DFT results

At the PBEsol level, MnFeCo3Ni3 in P4mm, No. 99 (+4.5% strain applied along the [001] axis) (remark: doubtful) shows a DOS spin polarization near E_F of -9.36 % and a total energy per atom referenced to zero strain of 10.17 meV/atom.

According to PBE, Ta3V3Mn4Ge6 in P-62m, No. 189 has a lattice parameter a of 7.320 Å and a c-axis lattice parameter of 4.987 Å.

According to PET-OMAD-S (machine-learned potential), Ti5Mo2C3N4 in Imm2 (remark: without LO-TO splitting) has a highest Γ-point phonon frequency of 687 cm^-1.

According to PET-OMat-S (machine-learned potential), L12 CdPt3 has an E_form of -0.2 eV per atom.